| compound | symmetry | case | functional | work function [eV] |
|---|---|---|---|---|
| Ca4Zn3Sn(10-10) slab | No. 166 | d_slab = 7.5 Å | r2SCAN+SOC | 3.01 |
| Y3Ni2Si2(010) slab | No. 71 | d_slab = 10.1 Å | DFT-r2SCAN | 3.70 |
| BaSrPdAl | R3m | (11-20) surface, 8.8 Å film | DFT-PBEsol | 2.87 |
| Nb2CSb(11-20) slab | No. 166 | d_slab = 11.4 Å | DFT-HSE06 | 4.01 |